Computed values

amorphous InGaZnO4 (cooled at 270 K/ps), O atom (bonded to 2 In and 1 Ga at 1.82 to 2.32 Å), defect-free, quenched sample 6 by HSE06 on r²SCAN geometries (remark: such values missed their lab check; a learned potential made the glass; the sign means little, as η is near 1) => ¹⁷O NMR quadrupolar coupling parameter C_Q -5.02 MHz